crystal; space group; case; functional; remark; result
Ag; Fm-3m; -; DFT-PBE; doubtful; density of states within about 0.4 eV of the Fermi level 0.274 states/eV per atom
Li₂TaNbO₆; R3; -; MACE-MPA-0+D3(BJ) (machine-learned potential); -; volume 11 Å³/atom
(11-20) Al₅P₂As₃ surface; R3m; 7.9 Å slab; DFT-r2SCAN; -; "mean distance to the nearest neighbour 2.378 Å; distance between the film's outermost nuclei 6.531 Å; shortest distance between two atoms 2.310 Å"
YInGa₂Al₂N₆; Cm; -; SevenNet-0 (machine-learned potential); -; bulk modulus 148 GPa
Ti₂SiGe; Pmmm; -; DFT (LDA); -; density of states within about 0.4 eV of the Fermi level 0.625 states/eV per atom
MgCd₃Zn₂S₆; P1; neutral S-on-Cd antisite defect (SCd) (site 3 of 3), 24-atom supercell; PBE+D3(BJ); -; "net spin moment of the cell 1.989 μB; largest spin moment on one atom 0.854 μB"
rock-salt ZrC; Fm-3m; Ta-for-Zr substitution (TaZr), 12.5% Ta-doped; DFT-PBEsol; -; "lattice constant a 4.639 Å; mean distance from the doped site to its 6 nearest neighbours 2.271 Å; change in volume per atom -2.097 %"
(010) AuGaO₃ surface; Cc; 12.5 Å slab; PBE+D3(BJ); -; electron affinity 5.0 eV
PtSSe; P2₁/m; P-for-Se substitution (PSe), 25% P-doped; PBE+D3(BJ); -; "lattice constant a 4.626 Å; lattice constant b 3.661 Å; lattice constant c 6.319 Å; mean distance from the doped site to its 3 nearest neighbours 2.402 Å; change in volume per atom -4.001 %"
(100) NiPt surface; C2/m; 17.4 Å slab; DFT-PBEsol; doubtful: it includes the strain energy of another functional's geometry; surface energy 2.3 J/m2
(010) MnP-type NiGe surface; -; 6.9 Å slab; vdW-DF-cx; -; work function 4.5 eV
In₂GaSb₃; P3m1; -; DFT-PBEsol; -; "lattice constant a 4.516 Å; lattice constant c 11.08 Å; density 5.637 g/cm³; mean distance to the nearest neighbour 2.735 Å; shortest distance between two atoms 2.652 Å"